Simulation summary

revTPSS gives pyrite-type cobalt diselenide a net spin moment of 0.3 μ_B/atom.

MACE-MPA-0+D3(BJ) (machine-learned potential) predicts that cubic perovskite lanthanum gallate has a VRH shear modulus G of 101.2 GPa, an E_Hill of 259.3 GPa, an elastic constant C11 of 325.8 GPa, an elastic constant C12 of 133.5 GPa, an elastic constant C44 of 104.7 GPa and a polycrystalline Poisson's ratio ν (Hill average) of 0.281.